Ni2Si2Y3(010) slab in Immm, 8.1 Å film by optPBE-vdW (remark: doubtful: it includes the strain energy of another functional's geometry) → surface energy 1.56 J/m2
AlLa2Pd6(0001) slab in R-3m, 11.6 Å film by PET-OMat-S (machine-learned potential) → surface energy 0.83 J/m2
AgSc6Te2(10-10) slab in P-62m, 20.2 Å film by rMS-RPBEl (remark: doubtful: it includes the strain energy of another functional's geometry) → surface energy 0.89 J/m2
ScCo2ZnGe2 in P-3m1, (11-20) surface, 5.9 Å film by MACE-MPA-0 (machine-learned potential) → surface energy 1.48 J/m2